Computed values

With LDA, we obtain for ordered Mg$_{0.5}$Zn$_{0.25}$Cd$_{0.25}$S [#8] an electron effective mass m* of 0.20 m_e.
With rVV10, we obtain for a sheet of Mg2Al2Se3Te2 [P-3m1] (2 layers) an electron effective mass m* of 0.28 m_e.
Calculations on Ti$_2$HfLa$_4$O$_{12}$ [#148] with r²SCAN (remark: doubtful) yield an electron effective mass m* of 1.86 m_e.
Calculations on AlCs$_2$H$_5$ [#123] with GGA-PBEsol yield an electron effective mass m* of 0.51 m_e.
With LDA, we obtain for ordered SrSe$_{0.8}$Te$_{0.2}$ [#87] (remark: doubtful) an electron effective mass m* of 0.37 m_e.
With GGA-PBEsol, we obtain for ordered In$_{0.25}$Ga$_{0.75}$SeTe [#1] an electron effective mass m* of 0.15 m_e.
With GGA-PBEsol, we obtain for HfZr3Pt4Al2Bi2 [C2] an electron effective mass m* of 0.69 m_e.
With HISS, we obtain for ordered Cd$_{0.25}$Zn$_{0.75}$Se$_{0.5}$Te$_{0.5}$ [#8] an electron effective mass m* of 0.15 m_e.
With HSE06+D3, we obtain for a 2D slab of HgHI [#1] (1 layer) an electron effective mass m* of 0.30 m_e.
Calculations on NaKRbSb [#164] with MS1 yield an electron effective mass m* of 0.17 m_e.
Calculations on PbO [#186] with HISS yield an electron effective mass m* of 0.52 m_e.
With r²SCAN, we obtain for ordered Cd$_{0.2}$Hg$_{0.4}$Zn$_{0.4}$Se [#119] an electron effective mass m* of 0.05 m_e.
With LAK, we obtain for CoCaLiH$_6$ [#216] an electron effective mass m* of 0.75 m_e.
With r²SCAN, we obtain for ordered In$_{0.25}$Al$_{0.125}$Ga$_{0.625}$Sb$_{0.25}$As$_{0.75}$ [#42] an electron effective mass m* of 0.03 m_e.
With GGA-PBEsol, we obtain for Nb2O5 [C2/m] (remark: doubtful: a label or description may not fit the structure that was computed) an electron effective mass m* of 0.71 m_e. As measured, Nb2O5 (α) has an electron mass of 4 m_e (oxygen-deficient, n-type, Seebeck effect).
With GGA-PBEsol, we obtain for a sheet of Sb2S3 an electron effective mass m* of 0.20 m_e.